r2SCAN on HSE06 geometries gives the boron-carbon pair (B_Al–C_N) in 2H-aluminum nitride (charge 0, spin 1/2, about C1 symmetry, nucleus: N with 1 B at 1.66 Å and 3 Al at 1.91 to 1.92 Å, 2.66 Å from the atom with the most spin) a ¹⁴N NQCC of 1.54 MHz and a Voronoi atomic spin population ρ of 0.040 electrons.
DD-PBE0 on HSE06 geometries predicts that Be on B's site next to a vacancy of N in h-BN in P63/mmc (at the measured lattice, charge +1, spin 1/2, about Cs symmetry, nucleus: N with 3 B at 1.38 to 1.48 Å, 1.38 Å from the atom with the most spin, mean of 2 alike, the higher in isotropic coupling's size of 2 such) (remark: this charge is never the stable one; the sign means little, as η is near 1) has a ¹⁴N NQCC of 0.55 MHz.
r2SCAN on HSE06 geometries gives the arsenic-calcium pair (As_N–Ca_Ga) in hexagonal gallium nitride (charge 0, spin 1/2, about C3v symmetry, nucleus: N with 3 Ga at 1.88 to 1.91 Å and 1 Ca at 2.19 Å, 3.52 Å from the atom with the most spin, mean of 3 alike) a ¹⁴N NQCC of -2.94 MHz and a Voronoi atomic spin population ρ of 0.025 electrons.